Formula & Symmetry & System & Functional & net magnetic moment μ [μB per atom] \\
\hline
Y2Cr2CSi2 & C2/m & (100) surface, 8.5 Å film & PBEsol & 0.45 \\
MnSnSe4 & P2/m & sheet, 3 layers & TASK & 0.50 \\
Au$_2$Ho & I4/mmm, #139 & - & WC & 1.21 \\
Ga$_2$AuMn & Pmma, #51 & - & PBEsol & 0.57 \\